First-principles data

[PBEsol ΔSCF on r²SCAN+rVV10 geometries] α-cristobalite SiO2(101) with 4.9 single silanols per nm², C atom (bonded to 3 H and C) of intact adsorbed AlH3(NEtMe2), coverage 0.61 per nm² (remark: its lab check passed, but had no case like this): C 1s BE (vs. E_vac of the adsorbate-free surface, one-point calibration to experiment) = 290.32 eV